DFT results

r2SCAN meta-GGA predicts that CaPaSb2 (R-3m) (remark: the magnetic order is undecided) has a largest atomic moment of 1.04 μB, a magnetisation of 0.00 T, a size of the spin polarisation at Fermi level of 0.00 % and a lead of parallel spins over the best other order of -1 meV per magnetic atom.
r²SCAN+U predicts that Ni37Os2O40 (P-1) has a largest atomic moment of 1.66 μB, a magnetisation of 0.06 T and a lead of parallel spins over the best other order of -91 meV per magnetic atom.
r²SCAN+rVV10 gives Cs2Na (P63/mmc) a largest atomic moment of 0.12 μB, a magnetisation of 0.00 T, a size of the spin polarisation at Fermi level of 38 % and a lead of parallel spins over the best other order of 54.2 meV per magnetic atom.
r2SCAN meta-GGA gives Co2AlSb (I4/mmm) a largest atomic moment of 0.89 μB, a magnetisation of 0.00 T, a size of the spin polarisation at Fermi level of 0.00 % and a lead of parallel spins over the best other order of -29 meV per magnetic atom.
r²SCAN+U predicts that GdTiSiO5 (P-1) has a largest atomic moment of 6.83 μB, a magnetisation of 0.00 T and a lead of parallel spins over the best other order of -11 meV per magnetic atom.
r²SCAN+U+rVV10 predicts that BaLa2NiO5 (P-421m) has a largest atomic moment of 1.60 μB, a magnetisation of 0.00 T and a lead of parallel spins over the best other order of -128.6 meV per magnetic atom.
r2SCAN meta-GGA predicts that NaY3Sc4Si3Te (P4/nmm) (remark: the magnetic order is undecided) has a largest atomic moment of 0.36 μB, a magnetisation of 0.13 T, a size of the spin polarisation at Fermi level of 43 % and a lead of parallel spins over the best other order of 0.0 meV per magnetic atom.
r²SCAN+rVV10 predicts that TiTa3S6 (Pmma) (remark: the magnetic order is undecided) has a largest atomic moment of 0.83 μB, a magnetisation of 0.00 T, a size of the spin polarisation at Fermi level of 0.00 % and a lead of parallel spins over the best other order of -2 meV per magnetic atom.